Computed values

Crystal & Space group & Case & Method & Remark & N(E) within ~0.4 eV of E$_F$ [states/eV per atom] \\
\hline
Ag$_3$AlAu$_4$ & P4/mmm & V$_\text{Au}^{0}$ defect (13-fold site), simulation box of 32 atoms & r²SCAN+D4 & - & 0.277 \\
Al$_7$Cu & P4/mmm & Li$_\text{Cu}$ defect, 1 in every 4 substituted & DFT-r2SCAN & doubtful & 0.326 \\
Hf$_2$Pt$_9$Ti & P4/mmm & - & DFT (LDA) & - & 0.436 \\
Ba$_6$Ca$_5$Mg$_4$Sr & C2/m & - & vdW-DF-cx & - & 1.109 \\